Computed values

the gas-phase dissociative ionization e⁻ + InMe(OH)2 → In(OH)2 + CH3⁺ + 2 e⁻ by r2SCAN-D4//ωB97X-D3(BJ) (remark: not checked against measurements) -> thermochemical threshold energy at 0 K 12.49 eV